DFT results

## SrAu4P2 (space group R-3m)
HSE06 hybrid DFT results
bulk modulus: 80 GPa

## InAuLaCa (space group F-43m, no. 216)
MACE-MPA-0 (machine-learned potential) results
bulk modulus: 52 GPa

## V6GeAs (space group Pm-3)
GGA-PBEsol results
bulk modulus: 207 GPa

## Al2SrC2 (space group P-3m1, no. 164)
GGA-PBEsol results
bulk modulus: 122 GPa